DFT results

compound & symmetry & method & volume-specific absorption cross-section σ$_{abs}$/V of a small sphere in H₂O (400–700 nm) [μm²/μm³] & volume-specific absorption cross-section σ$_{abs}$/V of a small sphere in H₂O (700–1350 nm) [μm²/μm³] \\
\hline
ZnIn8Bi2 & Immm & r2SCAN & 6.9 & 1.6 \\
Al1 Cu6 Y12 & Im$\bar{3}$, no. 204 & r2SCAN & 23 & 5.5 \\
Ba2 Pd1 Zn3 & Fmmm, no. 69 & r2SCAN & 34 & 6.2 \\
Ge5Se6 & C2/m & r2SCAN & 9.3 & 4.8 \\